| compound | system | method | remark | I_IR per cell (E ⊥ surface) [km/mol] |
|---|---|---|---|---|
| amorphous InGaZnO4 slab bearing 6.9 OH per square nanometer of surface | band of the bend of OH bonded to Al and Zn (mixed with the bend of OH bonded to two Zn; the higher in wavenumber of 2 such; one mode per cell) at the reacting site after the step O-AlCl2* + H2O → O-AlCl(OH)* + HCl (earlier: AlCl3 monomer binds at O-H and loses Cl as HCl), 1.2 nm² surface cell | r²SCAN+rVV10 | not checked against measurements; one small patch, and a learned potential made the glass; noisy force constants; the product may have lower forms | 20 |
| α-cristobalite SiO2(101) with 4.9 single silanols per nm² | band of the O-H stretch of weakly hydrogen-bonded OH bonded to Si (the lower in wavenumber of 2 such; one mode per cell) at the reacting site before the step O-H* + HfCp(NMe2)3 → O-Hf(NMe2)3* + CpH, 1.6 nm² cell | GGA-PBEsol | not checked against measurements | 15 |